DFT results

formula, symmetry, system, theory, remark, substitutional energy [eV]
La6AgGa, C2/m, "point defect Zn_Ag, 1-in-4 replacement", HSE06 hybrid DFT, -, -0.18
Pt4AgTe8, I-4m2, "point defect Cl_Te (4-fold site), 1-in-16 replacement", OFR2, doubtful: it includes the strain energy of another functional's geometry, 0.03
TiCrN2, P-3m1, "Sn substituting for Cr (site 1 of 2), 1 in 12", TM, not the ground state; doubtful: it includes the strain energy of another functional's geometry, 2.84
A15 Ta3Au, Pm-3n, "Ag substituting for Ta, 1 in 24", DFT (PBEsol), -, 0.78